Computed values

formula	space group	functional	result
Li₂Ni₃O₆	P-1	r2SCAN+U	average QTAIM atomic volume of Li 3.0 Å^3; average QTAIM atomic volume of Ni 7.1 Å^3; average QTAIM atomic volume of O 12.1 Å^3
Ni₃Sr₃Zn	Cmcm	r2SCAN	average QTAIM atomic volume of Sr 21.1 Å^3; average QTAIM atomic volume of Ni 24.1 Å^3; average QTAIM atomic volume of Zn 22.8 Å^3
Ag3Zn2	C2/c	r2SCAN	average QTAIM atomic volume of Ag 17.5 Å^3; average QTAIM atomic volume of Zn 13.6 Å^3
H₂LiNO₃S	Pca2₁	r2SCAN	average QTAIM atomic volume of Li 3.1 Å^3; average QTAIM atomic volume of N 16.7 Å^3; average QTAIM atomic volume of H 3.3 Å^3; average QTAIM atomic volume of S 3.9 Å^3; average QTAIM atomic volume of O 18.0 Å^3
GaSbTi	P4/nmm	r2SCAN	average QTAIM atomic volume of Ti 11.5 Å^3; average QTAIM atomic volume of Ga 18.6 Å^3; average QTAIM atomic volume of Sb 27.7 Å^3
tavorite-type LVPF	-	r2SCAN+U	average QTAIM atomic volume of Li 3.2 Å^3; average QTAIM atomic volume of V 7.8 Å^3; average QTAIM atomic volume of P 2.7 Å^3; average QTAIM atomic volume of O 15.1 Å^3; average QTAIM atomic volume of F 13.0 Å^3
Cs3YAc2S6	C2/m	r2SCAN+rVV10	average QTAIM atomic volume of Cs 37.9 Å^3; average QTAIM atomic volume of Y 15.1 Å^3; average QTAIM atomic volume of Ac 25.2 Å^3; average QTAIM atomic volume of S 35.3 Å^3
3R-silver aluminium oxide	-	r2SCAN	average QTAIM atomic volume of Ag 16.6 Å^3; average QTAIM atomic volume of Al 3.2 Å^3; average QTAIM atomic volume of O 12.1 Å^3
C₂₄H₁₂B₂N₄O₄	P-1	r2SCAN+rVV10	average QTAIM atomic volume of C 10.0 Å^3; average QTAIM atomic volume of H 6.4 Å^3; average QTAIM atomic volume of B 5.9 Å^3; average QTAIM atomic volume of O 17.0 Å^3; average QTAIM atomic volume of N 21.6 Å^3
Cs2TlCuBr5	Cmc21	r2SCAN+U+rVV10	average QTAIM atomic volume of Cs 37.7 Å^3; average QTAIM atomic volume of Tl 26.6 Å^3; average QTAIM atomic volume of Cu 16.4 Å^3; average QTAIM atomic volume of Br 40.2 Å^3
As₄Ba₂In₂Mg	C2/m	r2SCAN+rVV10	average QTAIM atomic volume of Ba 27.9 Å^3; average QTAIM atomic volume of Mg 7.4 Å^3; average QTAIM atomic volume of In 21.4 Å^3; average QTAIM atomic volume of As 35.4 Å^3
CuLa₃Se₇Si	P6₃	r2SCAN+rVV10	average QTAIM atomic volume of La 21.6 Å^3; average QTAIM atomic volume of Cu 14.6 Å^3; average QTAIM atomic volume of Si 7.9 Å^3; average QTAIM atomic volume of Se 30.8 Å^3
Co₅GaSc₁₂	Immm	r2SCAN	average QTAIM atomic volume of Sc 14.3 Å^3; average QTAIM atomic volume of Co 27.0 Å^3; average QTAIM atomic volume of Ga 36.7 Å^3
CoGe₂Sr	Cmcm	r2SCAN	average QTAIM atomic volume of Sr 18.9 Å^3; average QTAIM atomic volume of Co 14.8 Å^3; average QTAIM atomic volume of Ge 21.9 Å^3
O₆SbSmSr₂	P2₁/c	r2SCAN	average QTAIM atomic volume of Sr 16.8 Å^3; average QTAIM atomic volume of Sm 14.9 Å^3; average QTAIM atomic volume of Sb 8.9 Å^3; average QTAIM atomic volume of O 14.6 Å^3
CrGeTa	Pnma	r2SCAN	average QTAIM atomic volume of Ta 15.8 Å^3; average QTAIM atomic volume of Cr 11.8 Å^3; average QTAIM atomic volume of Ge 18.1 Å^3